Computed values

TiNbCu$_2$ (P2/m), (100) facet, film thickness 4.8 Å / GGA-PBEsol / avg. NN distance r$_{NN}$: 2.606 Å / slab thickness d between the centres of the outermost atoms: 3.162 Å / minimum interatomic distance: 2.595 Å
zincblende gallium(III) phosphide (F-43m), (110) facet, film thickness 3.9 Å / HSE06@PBE / calculated band-gap energy: 2.63 eV [experimental value: bulk GaP (F-43m): band gap 2.24 eV (300 K)]
RuCo2 (P-3m1), (0001) surface, 6.1 Å film / LDA (remark: not the ground state) / calculated band-gap energy: 0.00 eV
SiGe$_2$N$_4$ (Imma) / TPSS (remark: doubtful: it includes the strain energy of another functional's geometry) / mixing enthalpy with respect to Fd-3m Si$_3$N$_4$ and Fd-3m Ge$_3$N$_4$: 2.971 meV/atom
KPb$_3$ (Pm-3m) / MACE-MPA-0 (machine-learned potential) / volume per atom: 32.5 Å³/atom
SnGe (P3m1), P substituting for Ge (site 2 of 3), 1 in 12 / LDA / substitutional energy: 0.43 eV
L10 MnGa, neutral gallium antisite on the manganese site, 32-atom simulation cell / GGA-PBEsol / N(E) within ~0.4 eV of E$_F$: 0.527 states/eV per atom / spin polarisation near the Fermi level: -28.68 % / M$_{tot}$ per cell: 35.76 μB / highest spin moment of any atom: 2.565 μB
In3Ga2P5 (I-4m2) / PET-OMAD-S (machine-learned potential) / volume per atom: 23.2 Å³/atom